First-principles data

We ran r2SCAN on Ce4N2Te2S (C2/m) and found that its occupation n_5s per Te atom is 1.7, its band center ε_5s − E_F of occupied Te states is -11.32 eV, its occupation n_5p per Te atom is 4.6, its band center ε_5p − E_F of occupied Te states is -2.88 eV, its occupation n_3p per S atom is 4.6 and its band center ε_3p − E_F of occupied S states is -4.27 eV. We ran r2SCAN on BaY2Ge3O10 (P21/m) and found that its calculated band gap is 4.40 eV.